Calculated properties

| formula | space group | system | theory | remark | E_surf [J m-2] | lab value |
|---|---|---|---|---|---|---|
| InKTe2 | I4/mcm, #140 | (101) face, 11.4 Å slab | PET-OMat-S (machine-learned potential) | - | 0.26 | - |
| thallium arsenic selenide | R3m, #160 | (11-20) face, 4.9 Å slab | GGA-PBEsol | - | 0.24 | - |
| CoGeNiSi | Pmc21, #26 | (010) face, 11.6 Å slab | DFT-LDA | doubtful: it includes the strain energy of another functional's geometry | 2.38 | - |
| table salt | - | (001) face, 14.0 Å slab | SCAN | doubtful: it includes the strain energy of another functional's geometry | 0.21 | surface energy = 0.3 J/m² ((001) face, extrapolated to 0 K, cleavage or contact angle) |
| CCsNS | Pnma, #62 | (100) face, 11.9 Å slab | GGA-PBE | - | 0.11 | - |
| ferroelectric LN | R3c, #161 | (11-20) face, 10.1 Å slab | r²SCAN | doubtful: it includes the strain energy of another functional's geometry | 1.17 | - |
| Mo3TaTi2 | Cmmm, #65 | (010) face, 6.9 Å slab | WC | doubtful: it includes the strain energy of another functional's geometry | 2.67 | - |
| ordered In0.25Ga0.5Al0.25Sb | R3m, #160 | (11-20) face, 11.0 Å slab | r²SCAN+rVV10 | doubtful: it includes the strain energy of another functional's geometry | 0.63 | - |